Computed values

Calculations on diffusion of the interstitial H along the Σ5 (310)[001] symmetric tilt grain boundary in CsCl-type NiAl with DFT-PBEsol (remark: not checked against measurements) yield a segregation energy relative to the same defect in bulk NiAl (negative = favourable) of -0.75 eV.